Computed values

r2SCAN+rVV10 on rescaled rev-vdW-DF2 geometries gives substitutional Sn replacing one Ti atom at a depth of 0.2 Å beneath the TiN(100) surface (structural relaxation displaces tin from the site) (remark: the same calculation in rev-vdW-DF2 missed its lab check on pure metals) an energy to substitute tin for titanium, with solid α-tin and solid titanium as reservoirs of 3.44 eV and an impurity segregation energy, E(this site) − E(same site type 4.2 Å deep) of -3.63 eV.
r2SCAN+rVV10 on rescaled rev-vdW-DF2 geometries predicts that Nb substituting for one Mo atom in the outermost plane of stepped Mo(321) (remark: the same calculation in rev-vdW-DF2 missed its lab check on pure metals) has an E_f(Nb_Mo) with respect to solid Nb and Mo of -0.50 eV and an impurity segregation energy, E(this site) − E(same site type 4.0 Å deep) of -0.10 eV.
RPBE on rescaled rev-vdW-DF2 geometries gives Mo substituting for one Si atom at a depth of 0.5 Å in Si/Ti-terminated C54-TiSi2(131) (lattice parameters a < b < c) (remark: the same calculation in rev-vdW-DF2 missed its lab check on pure metals) an E_f(Mo_Si) with respect to solid Mo and Si of 0.75 eV and an impurity segregation energy, E(this site) − E(same site type 4.6 Å deep) of -0.90 eV.